* lithium azide (LiN3) (C2/m): r2SCAN+rVV10 E_f -0.2 eV atom⁻¹ [experiment: formation enthalpy 10.8 kJ/mol (298 K)]
* tetragonal Zr2TiSi2 (P4/mbm): LDA (remark: doubtful: it includes the strain energy of another functional's geometry) E_f -0.9 eV atom⁻¹
* rhombohedral Y4TeSe2 (R-3m): r2SCAN+D3(BJ)-ATM E_f -1.6 eV atom⁻¹
* hexagonal SnZnSeTe (P6_3mc): rVV10 E_f -0.3 eV atom⁻¹